{"formula": "tetragonal Ni4Be2Zn", "sg": "I4mm", "case": "partner: GaN(10-10)", "xc": "r2SCAN with HSE06's edges", "ΦBn on GaN(10−10) (r2SCAN, HSE06 band edges) [eV]": 1.59, "ΦBp on GaN(10−10) (r2SCAN, HSE06 band edges) [eV]": 1.60}